Calculated properties

formula	symmetry	system	theory	work function φ [eV]
B20 RuGe	P213	(100) surface	r2SCAN+rVV10	4.7
Au₂Ag₃Ba₃	Cmcm, no. 63	(0 2 1) surface plane	DFT (r2SCAN)	2.6
Th2PbC	R-3m	(10-11) surface	DFT (r2SCAN)	3.0
Tb₅Te₆	C2/m, no. 12	(0 1 0) surface plane	r2SCAN+rVV10	3.2
AlPtSc	P6₃/mmc, no. 194	(101̄3) surface plane	DFT (r2SCAN)	3.6
CuHf₂Si₄	Cmcm, no. 63	(0 6 1) surface plane	r2SCAN+rVV10	4.7
Y₂N	P3̄m1, no. 164	(011̄3) surface plane	r2SCAN+rVV10	3.1
Ga₄RhLa	Cmcm, no. 63	(1 1 2) surface plane	DFT (r2SCAN)	3.9
LaNiC2	Amm2	(100) surface, no spin	DFT (r2SCAN)	2.5
AlMn₂	I4/mmm, no. 139	(1 0 3) surface plane	DFT (r2SCAN)	4.5
GdCa₃Te₄	Pmmm, no. 47	(1 0 2) surface plane	DFT (r2SCAN)	2.8
Fe3Co4Ga	P4/mmm	(112) surface	DFT (r2SCAN)	4.8